DFT results

r²SCAN+rVV10 predicts that I-4 ZnIn2Te4(100) on P63cm YInO3(10-10) has a work per unit area to separate the interface into two free surfaces of 0.375 J/m², a shortest nearest-neighbor distance across the interface of 2.79 Å and an interface dipole barrier of 0.373 eV.
r²SCAN+rVV10 predicts that tetragonal AgGaS2(101)/tetragonal AgAlS2(101) has a work per unit area to separate the interface into two free surfaces of 1.35 J/m², a shortest nearest-neighbor distance across the interface of 2.25 Å and an interface dipole barrier of -0.395 eV.
r2SCAN predicts that MgSc2O4 in Pnma has a formation enthalpy of -3.48 eV/atom.
r²SCAN+rVV10 gives D03 Fe3Al(100)/cubic La(110), fit 2 a work per unit area to separate the interface into two free surfaces of 2.75 J/m², a shortest nearest-neighbor distance across the interface of 2.62 Å and a ΔΦ (Fe3Al relative to La) of 1.13 eV.